Simulation summary

| Formula | Symmetry | Case | Theory | Remark | Result |
|---|---|---|---|---|---|
| Pt2TiO6 | Pnnm | temperature: 300 | Boltzmann equation in PET-MAD, on a structure that the potential relaxed and DFT didn't | - | isotropic average of the lattice thermal conductivity κ_l at 300 K from MLP-based BTE calculations 21.85 W m-1 K-1; κ_ph at 300 K along the most thermally conductive direction, from the BTE using a machine learning potential (MLP) 35.87 W m-1 K-1; lowest principal lattice thermal conductivity (LTC) at 300 K from a phonon BTE calculation with a machine learning potential (MLP) 13.19 W m-1 K-1; κ_ph anisotropy ratio (max/min, 300 K, MLFF + BTE) 2.72; MLIP-BTE average κ_lat at 300 K with no isotope scattering 21.99 W m-1 K-1; average fractional linewidth Γ/ω at T = 300 K from the phonon BTE with an ML potential 2.13 % |
| Sn₃InRbGe₂ | Cmc2₁, no. 36 | temperature: 300 | Boltzmann equation in PET-MAD, on a structure that the potential relaxed and DFT didn't | without scattering by electrons | isotropic average of the lattice thermal conductivity κ_l at 300 K from MLP-based BTE calculations 3.19 W m-1 K-1; κ_ph at 300 K along the most thermally conductive direction, from the BTE using a machine learning potential (MLP) 3.78 W m-1 K-1; lowest principal lattice thermal conductivity (LTC) at 300 K from a phonon BTE calculation with a machine learning potential (MLP) 2.26 W m-1 K-1; κ_ph anisotropy ratio (max/min, 300 K, MLFF + BTE) 1.67; MLIP-BTE average κ_lat at 300 K with no isotope scattering 3.24 W m-1 K-1; 300 K lattice thermal conductivity (LTC) along a from the Peierls–Boltzmann equation using a machine-learned potential 3.78 W m-1 K-1 |
| Pb2MnO4 | Pbam | temperature: 300 | Boltzmann equation in PET-OMat, on a structure that the potential relaxed and DFT didn't | - | isotropic average of the lattice thermal conductivity κ_l at 300 K from MLP-based BTE calculations 1.95 W m-1 K-1; κ_ph at 300 K along the most thermally conductive direction, from the BTE using a machine learning potential (MLP) 3.09 W m-1 K-1; lowest principal lattice thermal conductivity (LTC) at 300 K from a phonon BTE calculation with a machine learning potential (MLP) 1.34 W m-1 K-1; κ_ph anisotropy ratio (max/min, 300 K, MLFF + BTE) 2.30; MLIP-BTE average κ_lat at 300 K with no isotope scattering 1.96 W m-1 K-1; average fractional linewidth Γ/ω at T = 300 K from the phonon BTE with an ML potential 3.30 % |
| ZnGeN₂ | Pmc2₁, no. 26 | temperature: 300 | Boltzmann equation in PET-MAD, on a structure that the potential relaxed and DFT didn't | - | isotropic average of the lattice thermal conductivity κ_l at 300 K from MLP-based BTE calculations 75.52 W m-1 K-1; κ_ph at 300 K along the most thermally conductive direction, from the BTE using a machine learning potential (MLP) 83.32 W m-1 K-1; lowest principal lattice thermal conductivity (LTC) at 300 K from a phonon BTE calculation with a machine learning potential (MLP) 66.94 W m-1 K-1; κ_ph anisotropy ratio (max/min, 300 K, MLFF + BTE) 1.24; MLIP-BTE average κ_lat at 300 K with no isotope scattering 84.65 W m-1 K-1; average fractional linewidth Γ/ω at T = 300 K from the phonon BTE with an ML potential 0.58 % |
| LiNaKP | R3m, no. 160 | temperature: 300 | Boltzmann equation in PET-MAD, on a structure that the potential relaxed and DFT didn't | - | isotropic average of the lattice thermal conductivity κ_l at 300 K from MLP-based BTE calculations 1.79 W m-1 K-1; κ_ph at 300 K along the most thermally conductive direction, from the BTE using a machine learning potential (MLP) 2.13 W m-1 K-1; lowest principal lattice thermal conductivity (LTC) at 300 K from a phonon BTE calculation with a machine learning potential (MLP) 1.11 W m-1 K-1; κ_ph anisotropy ratio (max/min, 300 K, MLFF + BTE) 1.91; MLIP-BTE average κ_lat at 300 K with no isotope scattering 1.80 W m-1 K-1; average fractional linewidth Γ/ω at T = 300 K from the phonon BTE with an ML potential 3.60 % |
| Be₂ZnN₂ | P-3m1, no. 164 | temperature: 300 | Boltzmann equation in PET-MAD, on a structure that the potential relaxed and DFT didn't | - | isotropic average of the lattice thermal conductivity κ_l at 300 K from MLP-based BTE calculations 10.81 W m-1 K-1; κ_ph at 300 K along the most thermally conductive direction, from the BTE using a machine learning potential (MLP) 13.89 W m-1 K-1; lowest principal lattice thermal conductivity (LTC) at 300 K from a phonon BTE calculation with a machine learning potential (MLP) 4.66 W m-1 K-1; κ_ph anisotropy ratio (max/min, 300 K, MLFF + BTE) 2.98; MLIP-BTE average κ_lat at 300 K with no isotope scattering 10.98 W m-1 K-1; average fractional linewidth Γ/ω at T = 300 K from the phonon BTE with an ML potential 2.17 % |
| orthorhombic SnZnN₂ | Pna2₁, no. 33 | temperature: 300 | Boltzmann equation in PET-MAD, on a structure that the potential relaxed and DFT didn't | - | isotropic average of the lattice thermal conductivity κ_l at 300 K from MLP-based BTE calculations 45.96 W m-1 K-1; κ_ph at 300 K along the most thermally conductive direction, from the BTE using a machine learning potential (MLP) 49.28 W m-1 K-1; lowest principal lattice thermal conductivity (LTC) at 300 K from a phonon BTE calculation with a machine learning potential (MLP) 43.63 W m-1 K-1; κ_ph anisotropy ratio (max/min, 300 K, MLFF + BTE) 1.13; MLIP-BTE average κ_lat at 300 K with no isotope scattering 52.98 W m-1 K-1; average fractional linewidth Γ/ω at T = 300 K from the phonon BTE with an ML potential 0.45 % |
| Ba₂GeAs₂P₂ | I2₁2₁2₁, no. 24 | temperature: 300 | Boltzmann equation in PET-MAD, on a structure that the potential relaxed and DFT didn't | - | isotropic average of the lattice thermal conductivity κ_l at 300 K from MLP-based BTE calculations 1.19 W m-1 K-1; κ_ph at 300 K along the most thermally conductive direction, from the BTE using a machine learning potential (MLP) 1.56 W m-1 K-1; lowest principal lattice thermal conductivity (LTC) at 300 K from a phonon BTE calculation with a machine learning potential (MLP) 0.91 W m-1 K-1; κ_ph anisotropy ratio (max/min, 300 K, MLFF + BTE) 1.71; MLIP-BTE average κ_lat at 300 K with no isotope scattering 1.20 W m-1 K-1; proportion of lattice thermal conductivity due to interband phonon tunnelling at 300 K (Boltzmann transport, machine-learned interatomic potential) 15.26 % |
| PtNiMgBaO₆ | C2/m, no. 12 | temperature: 300 | Boltzmann equation in PET-MAD, on a structure that the potential relaxed and DFT didn't | - | isotropic average of the lattice thermal conductivity κ_l at 300 K from MLP-based BTE calculations 8.08 W m-1 K-1; κ_ph at 300 K along the most thermally conductive direction, from the BTE using a machine learning potential (MLP) 11.15 W m-1 K-1; lowest principal lattice thermal conductivity (LTC) at 300 K from a phonon BTE calculation with a machine learning potential (MLP) 2.55 W m-1 K-1; κ_ph anisotropy ratio (max/min, 300 K, MLFF + BTE) 4.37; MLIP-BTE average κ_lat at 300 K with no isotope scattering 8.36 W m-1 K-1; average fractional linewidth Γ/ω at T = 300 K from the phonon BTE with an ML potential 1.06 % |
| Be2GeO4 | I-42d | temperature: 300 | Boltzmann equation in PET-MAD, on a structure that the potential relaxed and DFT didn't | - | isotropic average of the lattice thermal conductivity κ_l at 300 K from MLP-based BTE calculations 51.22 W m-1 K-1; κ_ph at 300 K along the most thermally conductive direction, from the BTE using a machine learning potential (MLP) 52.51 W m-1 K-1; lowest principal lattice thermal conductivity (LTC) at 300 K from a phonon BTE calculation with a machine learning potential (MLP) 50.58 W m-1 K-1; κ_ph anisotropy ratio (max/min, 300 K, MLFF + BTE) 1.04; MLIP-BTE average κ_lat at 300 K with no isotope scattering 55.70 W m-1 K-1; average fractional linewidth Γ/ω at T = 300 K from the phonon BTE with an ML potential 0.38 % |
| Mg2VSbO6 | R3 | temperature: 300, grain: 50 | Boltzmann equation in PET-OMat, on a structure that the potential relaxed and DFT didn't | - | isotropic average of the lattice thermal conductivity κ_l at 300 K from MLP-based BTE calculations 6.66 W m-1 K-1; κ_ph at 300 K along the most thermally conductive direction, from the BTE using a machine learning potential (MLP) 6.82 W m-1 K-1; lowest principal lattice thermal conductivity (LTC) at 300 K from a phonon BTE calculation with a machine learning potential (MLP) 6.58 W m-1 K-1; κ_ph anisotropy ratio (max/min, 300 K, MLFF + BTE) 1.04; MLIP-BTE average κ_lat at 300 K with no isotope scattering 6.70 W m-1 K-1; average fractional linewidth Γ/ω at T = 300 K from the phonon BTE with an ML potential 1.76 % |
| Ni₃LiO₆ | C2/m, no. 12 | temperature: 300 | Boltzmann equation in PET-OMat, on a structure that the potential relaxed and DFT didn't | - | isotropic average of the lattice thermal conductivity κ_l at 300 K from MLP-based BTE calculations 7.59 W m-1 K-1; κ_ph at 300 K along the most thermally conductive direction, from the BTE using a machine learning potential (MLP) 11.03 W m-1 K-1; lowest principal lattice thermal conductivity (LTC) at 300 K from a phonon BTE calculation with a machine learning potential (MLP) 1.08 W m-1 K-1; κ_ph anisotropy ratio (max/min, 300 K, MLFF + BTE) 10.22; MLIP-BTE average κ_lat at 300 K with no isotope scattering 7.76 W m-1 K-1; average fractional linewidth Γ/ω at T = 300 K from the phonon BTE with an ML potential 6.12 % |
| WMgOF₅ | P4/mmm, no. 123 | temperature: 300 | Boltzmann equation in PET-MAD, on a structure that the potential relaxed and DFT didn't | - | isotropic average of the lattice thermal conductivity κ_l at 300 K from MLP-based BTE calculations 6.44 W m-1 K-1; κ_ph at 300 K along the most thermally conductive direction, from the BTE using a machine learning potential (MLP) 11.02 W m-1 K-1; lowest principal lattice thermal conductivity (LTC) at 300 K from a phonon BTE calculation with a machine learning potential (MLP) 4.14 W m-1 K-1; κ_ph anisotropy ratio (max/min, 300 K, MLFF + BTE) 2.66; MLIP-BTE average κ_lat at 300 K with no isotope scattering 6.47 W m-1 K-1; average fractional linewidth Γ/ω at T = 300 K from the phonon BTE with an ML potential 4.92 % |
| V₂Mg₃F₁₀ | C2/m, no. 12 | temperature: 300 | Boltzmann equation in PET-OMat, on a structure that the potential relaxed and DFT didn't | - | isotropic average of the lattice thermal conductivity κ_l at 300 K from MLP-based BTE calculations 9.08 W m-1 K-1; κ_ph at 300 K along the most thermally conductive direction, from the BTE using a machine learning potential (MLP) 14.76 W m-1 K-1; lowest principal lattice thermal conductivity (LTC) at 300 K from a phonon BTE calculation with a machine learning potential (MLP) 5.99 W m-1 K-1; κ_ph anisotropy ratio (max/min, 300 K, MLFF + BTE) 2.47; MLIP-BTE average κ_lat at 300 K with no isotope scattering 9.12 W m-1 K-1; average fractional linewidth Γ/ω at T = 300 K from the phonon BTE with an ML potential 1.59 % |
| Sn₂GeRuS₄ | P1, no. 1 | temperature: 300 | Boltzmann equation in PET-MAD, on a structure that the potential relaxed and DFT didn't | - | isotropic average of the lattice thermal conductivity κ_l at 300 K from MLP-based BTE calculations 8.83 W m-1 K-1; κ_ph at 300 K along the most thermally conductive direction, from the BTE using a machine learning potential (MLP) 9.80 W m-1 K-1; lowest principal lattice thermal conductivity (LTC) at 300 K from a phonon BTE calculation with a machine learning potential (MLP) 7.55 W m-1 K-1; κ_ph anisotropy ratio (max/min, 300 K, MLFF + BTE) 1.30; MLIP-BTE average κ_lat at 300 K with no isotope scattering 9.13 W m-1 K-1; average fractional linewidth Γ/ω at T = 300 K from the phonon BTE with an ML potential 0.70 % |
| GaCuGe₂P₄ | I-42m, no. 121 | temperature: 300 | Boltzmann equation in PET-MAD, on a structure that the potential relaxed and DFT didn't | - | isotropic average of the lattice thermal conductivity κ_l at 300 K from MLP-based BTE calculations 37.59 W m-1 K-1; κ_ph at 300 K along the most thermally conductive direction, from the BTE using a machine learning potential (MLP) 38.19 W m-1 K-1; lowest principal lattice thermal conductivity (LTC) at 300 K from a phonon BTE calculation with a machine learning potential (MLP) 36.41 W m-1 K-1; κ_ph anisotropy ratio (max/min, 300 K, MLFF + BTE) 1.05; MLIP-BTE average κ_lat at 300 K with no isotope scattering 39.77 W m-1 K-1; average fractional linewidth Γ/ω at T = 300 K from the phonon BTE with an ML potential 0.86 % |
| Sn₂CaN₂ | R-3m, no. 166 | temperature: 300 | Boltzmann equation in PET-MAD, on a structure that the potential relaxed and DFT didn't | - | isotropic average of the lattice thermal conductivity κ_l at 300 K from MLP-based BTE calculations 9.32 W m-1 K-1; κ_ph at 300 K along the most thermally conductive direction, from the BTE using a machine learning potential (MLP) 12.07 W m-1 K-1; lowest principal lattice thermal conductivity (LTC) at 300 K from a phonon BTE calculation with a machine learning potential (MLP) 3.80 W m-1 K-1; κ_ph anisotropy ratio (max/min, 300 K, MLFF + BTE) 3.18; MLIP-BTE average κ_lat at 300 K with no isotope scattering 9.86 W m-1 K-1; average fractional linewidth Γ/ω at T = 300 K from the phonon BTE with an ML potential 2.20 % |
| AlSbO4 | Cmmm | temperature: 300 | Boltzmann equation in PET-MAD, on a structure that the potential relaxed and DFT didn't | - | isotropic average of the lattice thermal conductivity κ_l at 300 K from MLP-based BTE calculations 41.01 W m-1 K-1; κ_ph at 300 K along the most thermally conductive direction, from the BTE using a machine learning potential (MLP) 54.11 W m-1 K-1; lowest principal lattice thermal conductivity (LTC) at 300 K from a phonon BTE calculation with a machine learning potential (MLP) 26.23 W m-1 K-1; κ_ph anisotropy ratio (max/min, 300 K, MLFF + BTE) 2.06; MLIP-BTE average κ_lat at 300 K with no isotope scattering 41.43 W m-1 K-1; average fractional linewidth Γ/ω at T = 300 K from the phonon BTE with an ML potential 0.80 % |
| MgNd₂BaO₅ | Immm, no. 71 | temperature: 300 | Boltzmann equation in PET-OMat, on a structure that the potential relaxed and DFT didn't | - | isotropic average of the lattice thermal conductivity κ_l at 300 K from MLP-based BTE calculations 2.40 W m-1 K-1; κ_ph at 300 K along the most thermally conductive direction, from the BTE using a machine learning potential (MLP) 3.25 W m-1 K-1; lowest principal lattice thermal conductivity (LTC) at 300 K from a phonon BTE calculation with a machine learning potential (MLP) 1.72 W m-1 K-1; κ_ph anisotropy ratio (max/min, 300 K, MLFF + BTE) 1.89; MLIP-BTE average κ_lat at 300 K with no isotope scattering 2.41 W m-1 K-1; average fractional linewidth Γ/ω at T = 300 K from the phonon BTE with an ML potential 5.69 % |
| SrAs | P-62m, no. 189 | temperature: 300, grain: 50 | Boltzmann equation in PET-MAD, on a structure that the potential relaxed and DFT didn't | - | isotropic average of the lattice thermal conductivity κ_l at 300 K from MLP-based BTE calculations 3.43 W m-1 K-1; κ_ph at 300 K along the most thermally conductive direction, from the BTE using a machine learning potential (MLP) 3.56 W m-1 K-1; lowest principal lattice thermal conductivity (LTC) at 300 K from a phonon BTE calculation with a machine learning potential (MLP) 3.36 W m-1 K-1; κ_ph anisotropy ratio (max/min, 300 K, MLFF + BTE) 1.06; MLIP-BTE average κ_lat at 300 K with no isotope scattering 3.45 W m-1 K-1; average fractional linewidth Γ/ω at T = 300 K from the phonon BTE with an ML potential 1.32 % |
| Al₂AuNaTe₄ | I4₁/acd, no. 142 | temperature: 300 | Boltzmann equation in PET-MAD, on a structure that the potential relaxed and DFT didn't | - | isotropic average of the lattice thermal conductivity κ_l at 300 K from MLP-based BTE calculations 0.30 W m-1 K-1; κ_ph at 300 K along the most thermally conductive direction, from the BTE using a machine learning potential (MLP) 0.31 W m-1 K-1; lowest principal lattice thermal conductivity (LTC) at 300 K from a phonon BTE calculation with a machine learning potential (MLP) 0.29 W m-1 K-1; κ_ph anisotropy ratio (max/min, 300 K, MLFF + BTE) 1.07; MLIP-BTE average κ_lat at 300 K with no isotope scattering 0.30 W m-1 K-1; average fractional linewidth Γ/ω at T = 300 K from the phonon BTE with an ML potential 7.29 % |
| RhVO4 | Cmcm | temperature: 300, grain: 50 | Boltzmann equation in PET-MAD, on a structure that the potential relaxed and DFT didn't | - | isotropic average of the lattice thermal conductivity κ_l at 300 K from MLP-based BTE calculations 26.77 W m-1 K-1; κ_ph at 300 K along the most thermally conductive direction, from the BTE using a machine learning potential (MLP) 33.56 W m-1 K-1; lowest principal lattice thermal conductivity (LTC) at 300 K from a phonon BTE calculation with a machine learning potential (MLP) 22.46 W m-1 K-1; κ_ph anisotropy ratio (max/min, 300 K, MLFF + BTE) 1.49; MLIP-BTE average κ_lat at 300 K with no isotope scattering 26.80 W m-1 K-1; average fractional linewidth Γ/ω at T = 300 K from the phonon BTE with an ML potential 0.85 % |
| Cu₂BiSbS₄ | P2₁/c, no. 14 | temperature: 300 | Boltzmann equation in PET-MAD, on a structure that the potential relaxed and DFT didn't | - | isotropic average of the lattice thermal conductivity κ_l at 300 K from MLP-based BTE calculations 1.68 W m-1 K-1; MLIP-BTE average κ_lat at 300 K with no isotope scattering 1.68 W m-1 K-1; average fractional linewidth Γ/ω at T = 300 K from the phonon BTE with an ML potential 3.82 %; proportion of lattice thermal conductivity due to interband phonon tunnelling at 300 K (Boltzmann transport, machine-learned interatomic potential) 8.78 %; fraction of the scattering of heat-carrying phonons arising from four-phonon (4ph) processes at 300 K in a Boltzmann transport calculation with a machine learning interatomic potential (MLIP) 12.4 %; thermal-conductivity-weighted median phonon mean free path at 300 K from the BTE with a machine-learning interatomic potential 49.8 nm |
| hexagonal Y₂O₂S | P-3m1, no. 164 | temperature: 300 | Boltzmann equation in PET-MAD, on a structure that the potential relaxed and DFT didn't | - | isotropic average of the lattice thermal conductivity κ_l at 300 K from MLP-based BTE calculations 13.92 W m-1 K-1; κ_ph at 300 K along the most thermally conductive direction, from the BTE using a machine learning potential (MLP) 15.44 W m-1 K-1; lowest principal lattice thermal conductivity (LTC) at 300 K from a phonon BTE calculation with a machine learning potential (MLP) 10.89 W m-1 K-1; κ_ph anisotropy ratio (max/min, 300 K, MLFF + BTE) 1.42; MLIP-BTE average κ_lat at 300 K with no isotope scattering 13.99 W m-1 K-1; average fractional linewidth Γ/ω at T = 300 K from the phonon BTE with an ML potential 1.16 % |
| Hf₂InNa₂N₄F | R-3m, no. 166 | temperature: 300 | Boltzmann equation in PET-MAD, on a structure that the potential relaxed and DFT didn't | - | isotropic average of the lattice thermal conductivity κ_l at 300 K from MLP-based BTE calculations 10.47 W m-1 K-1; κ_ph at 300 K along the most thermally conductive direction, from the BTE using a machine learning potential (MLP) 14.72 W m-1 K-1; lowest principal lattice thermal conductivity (LTC) at 300 K from a phonon BTE calculation with a machine learning potential (MLP) 1.96 W m-1 K-1; κ_ph anisotropy ratio (max/min, 300 K, MLFF + BTE) 7.51; MLIP-BTE average κ_lat at 300 K with no isotope scattering 10.52 W m-1 K-1; average fractional linewidth Γ/ω at T = 300 K from the phonon BTE with an ML potential 1.77 % |
| Be5SeS4 | I-4 | temperature: 300 | Boltzmann equation in PET-MAD, on a structure that the potential relaxed and DFT didn't | - | isotropic average of the lattice thermal conductivity κ_l at 300 K from MLP-based BTE calculations 59.45 W m-1 K-1; κ_ph at 300 K along the most thermally conductive direction, from the BTE using a machine learning potential (MLP) 60.65 W m-1 K-1; lowest principal lattice thermal conductivity (LTC) at 300 K from a phonon BTE calculation with a machine learning potential (MLP) 57.06 W m-1 K-1; κ_ph anisotropy ratio (max/min, 300 K, MLFF + BTE) 1.06; MLIP-BTE average κ_lat at 300 K with no isotope scattering 69.21 W m-1 K-1; average fractional linewidth Γ/ω at T = 300 K from the phonon BTE with an ML potential 0.30 % |
| SnAu₂S₂ | P2₁/c, no. 14 | temperature: 300 | Boltzmann equation in PET-MAD, on a structure that the potential relaxed and DFT didn't | - | isotropic average of the lattice thermal conductivity κ_l at 300 K from MLP-based BTE calculations 0.28 W m-1 K-1; κ_ph at 300 K along the most thermally conductive direction, from the BTE using a machine learning potential (MLP) 0.32 W m-1 K-1; lowest principal lattice thermal conductivity (LTC) at 300 K from a phonon BTE calculation with a machine learning potential (MLP) 0.24 W m-1 K-1; κ_ph anisotropy ratio (max/min, 300 K, MLFF + BTE) 1.33; MLIP-BTE average κ_lat at 300 K with no isotope scattering 0.28 W m-1 K-1; average fractional linewidth Γ/ω at T = 300 K from the phonon BTE with an ML potential 6.80 % |
| kesterite-type ZnCu₂SiTe₄ | - | temperature: 300 | Boltzmann equation in PET-MAD, on a structure that the potential relaxed and DFT didn't | - | isotropic average of the lattice thermal conductivity κ_l at 300 K from MLP-based BTE calculations 9.16 W m-1 K-1; κ_ph at 300 K along the most thermally conductive direction, from the BTE using a machine learning potential (MLP) 9.43 W m-1 K-1; lowest principal lattice thermal conductivity (LTC) at 300 K from a phonon BTE calculation with a machine learning potential (MLP) 9.03 W m-1 K-1; κ_ph anisotropy ratio (max/min, 300 K, MLFF + BTE) 1.04; MLIP-BTE average κ_lat at 300 K with no isotope scattering 9.37 W m-1 K-1; average fractional linewidth Γ/ω at T = 300 K from the phonon BTE with an ML potential 1.13 % |
| CsMg4P3 | P4/mmm | temperature: 300 | Boltzmann equation in PET-MAD, on a structure that the potential relaxed and DFT didn't | - | isotropic average of the lattice thermal conductivity κ_l at 300 K from MLP-based BTE calculations 3.79 W m-1 K-1; MLIP-BTE average κ_lat at 300 K with no isotope scattering 3.86 W m-1 K-1; average fractional linewidth Γ/ω at T = 300 K from the phonon BTE with an ML potential 1.71 %; proportion of lattice thermal conductivity due to interband phonon tunnelling at 300 K (Boltzmann transport, machine-learned interatomic potential) 3.20 %; fraction of the scattering of heat-carrying phonons arising from four-phonon (4ph) processes at 300 K in a Boltzmann transport calculation with a machine learning interatomic potential (MLIP) 10.1 %; thermal-conductivity-weighted median phonon mean free path at 300 K from the BTE with a machine-learning interatomic potential 15.5 nm |
| Be₃PoTe₂ | P3m1, no. 156 | temperature: 300 | Boltzmann equation in PET-MAD, on a structure that the potential relaxed and DFT didn't | - | isotropic average of the lattice thermal conductivity κ_l at 300 K from MLP-based BTE calculations 39.00 W m-1 K-1; κ_ph at 300 K along the most thermally conductive direction, from the BTE using a machine learning potential (MLP) 44.45 W m-1 K-1; lowest principal lattice thermal conductivity (LTC) at 300 K from a phonon BTE calculation with a machine learning potential (MLP) 28.09 W m-1 K-1; κ_ph anisotropy ratio (max/min, 300 K, MLFF + BTE) 1.58; MLIP-BTE average κ_lat at 300 K with no isotope scattering 49.28 W m-1 K-1; average fractional linewidth Γ/ω at T = 300 K from the phonon BTE with an ML potential 0.40 % |
| Mg₂BaKSiAs | P4mm, no. 99 | temperature: 300 | Boltzmann equation in PET-MAD, on a structure that the potential relaxed and DFT didn't | - | isotropic average of the lattice thermal conductivity κ_l at 300 K from MLP-based BTE calculations 3.48 W m-1 K-1; κ_ph at 300 K along the most thermally conductive direction, from the BTE using a machine learning potential (MLP) 4.27 W m-1 K-1; lowest principal lattice thermal conductivity (LTC) at 300 K from a phonon BTE calculation with a machine learning potential (MLP) 1.90 W m-1 K-1; κ_ph anisotropy ratio (max/min, 300 K, MLFF + BTE) 2.25; MLIP-BTE average κ_lat at 300 K with no isotope scattering 3.52 W m-1 K-1; average fractional linewidth Γ/ω at T = 300 K from the phonon BTE with an ML potential 1.34 % |
| In₂CdSiN₄ | I-42m, no. 121 | temperature: 300, grain: 20 | Boltzmann equation in PET-MAD, on a structure that the potential relaxed and DFT didn't | - | isotropic average of the lattice thermal conductivity κ_l at 300 K from MLP-based BTE calculations 27.73 W m-1 K-1; κ_ph at 300 K along the most thermally conductive direction, from the BTE using a machine learning potential (MLP) 29.56 W m-1 K-1; lowest principal lattice thermal conductivity (LTC) at 300 K from a phonon BTE calculation with a machine learning potential (MLP) 24.07 W m-1 K-1; κ_ph anisotropy ratio (max/min, 300 K, MLFF + BTE) 1.23; MLIP-BTE average κ_lat at 300 K with no isotope scattering 28.71 W m-1 K-1; average fractional linewidth Γ/ω at T = 300 K from the phonon BTE with an ML potential 0.60 % |